At the PBE0@PBE level, Y3AlO6 in R3 (at 9 GPa) shows a calculated band gap of 7.19 eV.
At the r2SCAN level, NaLiCrO$_{4}$ in I$\bar{4}$, #82 shows a mean electron effective mass of 7.65 electron masses.
At the LDA (VWN) level, Sn4SiC3 in R3m shows a density of states within about 0.2 eV of the Fermi level of 0.346 states/eV per atom.
At the r2SCAN+D3(BJ) level, C$_{10}$H$_{10}$Cl$_{2}$CdN$_{6}$O$_{2}$ in P$\bar{1}$, #2 (at 1 gigapascals) (remark: without LO-TO splitting) shows a highest zone-center phonon frequency of 3560 cm⁻¹.
According to r2SCAN+D3(BJ), C$_{14}$H$_{8}$N$_{2}$Se$_{3}$ in Pca2$_{1}$, #29 (at 2 gigapascals) (remark: doubtful) has a mean electron effective mass of 2.48 electron masses.
At the PBEsol level, KInMo$_{2}$O$_{8}$ in P$\bar{3}$m1, #164 (remark: doubtful) shows a hole mass (harmonic mean over directions) of 2.857 m_e.
At the PET-MAD-S 1.6 (machine-learned potential) level, Ca$_{2}$AgBiTe$_{4}$ in P2/m, #10 shows a shear modulus (Hill average) of 17.91 GPa, a Young's modulus (Hill average) of 46.99 GPa, a Poisson's ratio (Hill average) of 0.312, a longitudinal speed of sound in a polycrystal of 3.312 km/s, a transverse speed of sound in a polycrystal of 1.731 km/s and an elastic Debye temperature of 182.5 K.
At the PET-OMat-S (machine-learned potential) level, Fe2Al in P-3m1 (remark: without LO-TO splitting) shows a highest zone-center phonon frequency of 319 cm⁻¹.
At the r2SCAN+rVV10 level, CdAg$_{2}$C$_{2}$O$_{6}$ in P$\bar{3}$, #147 shows a calculated smallest direct gap of 2.750 eV.
According to HSE06, Nb$_{4}$W$_{2}$Si$_{3}$Ge in Cm, #8 has a density of states within about 0.4 eV of the Fermi level of 0.456 states/eV per atom.
At the optPBE-vdW level, TiIrCuIn in F$\bar{4}$3m, #216 shows an elastic constant C44 of 57.08 GPa and a Poisson's ratio (Hill average) of 0.416.
According to HSE06, VRuFeIn in F$\bar{4}$3m, #216 (remark: without LO-TO splitting) has a highest zone-center phonon frequency of 261 cm⁻¹.